First-principles data

CrGa2Sb2 in Ibam; DFT-r2SCAN; nearest neighbours (Cr–Ga): 2.66 Å; nearest neighbours (Ga–Sb): 2.73 Å
AlGe3Zr2 in Amm2, orthorhombic; DFT-r2SCAN; mean interband ε2 from 800 to 2500 nm: 28